DFT results

When MoZrSe4 (P-6m2) is calculated with LDA (remark: doubtful: it includes the strain energy of another functional's geometry), the formation energy per atom is -0.88 eV atom⁻¹.

When Li2PbSnS5 (P3m1) is calculated with MACE-MPA-0 (machine-learned potential) (remark: doubtful: it includes the strain energy of another functional's geometry), the formation energy per atom is -0.52 eV atom⁻¹.